First-principles data

Crystal; Space group; System; Functional; Remark; Result
α-Si3N4; P31c; Ti on Si's site, on the 6c site with 4 N neighbours at a mean 1.74 Å; HSE06 hybrid DFT; this charge state isn't settled; "Ti–N nearest-neighbour bond length for charge 0 1.87 Å; distance of the Ti atom from the lattice site, charge 0 0.09 Å; Ti–N nearest-neighbour bond length for charge -1 1.91 Å; distance of the Ti atom from the lattice site, charge -1 0.15 Å; Ti–N nearest-neighbour bond length for charge -2 1.97 Å; distance of the Ti atom from the lattice site, charge -2 0.30 Å"
GaAl7N8; No. 8; point defect Ti(Ga), alloy with an ordered atomic arrangement; DD-RSH-CAM; -; "Ti–N nearest-neighbour bond length for charge +1 1.90 Å; distance of the Ti atom from the lattice site, charge +1 0.03 Å; Ti–N nearest-neighbour bond length for charge 0 1.96 Å; distance of the Ti atom from the lattice site, charge 0 0.10 Å; Ti–N nearest-neighbour bond length for charge -1 2.08 Å; distance of the Ti atom from the lattice site, charge -1 0.15 Å"
Al7BN8; No. 8; point defect Ti(B), alloy with an ordered atomic arrangement; r2SCAN meta-GGA; -; "Ti–N nearest-neighbour bond length for charge 0 1.99 Å; distance of the Ti atom from the lattice site, charge 0 0.24 Å; Ti–N nearest-neighbour bond length for charge -1 2.12 Å; distance of the Ti atom from the lattice site, charge -1 0.33 Å"
zinc-blende BN; -; point defect Ti(B); r2SCAN meta-GGA; -; "Ti–N nearest-neighbour bond length for charge 0 1.84 Å; distance of the Ti atom from the lattice site, charge 0 0.02 Å; Ti–N nearest-neighbour bond length for charge -1 1.86 Å; distance of the Ti atom from the lattice site, charge -1 0.11 Å"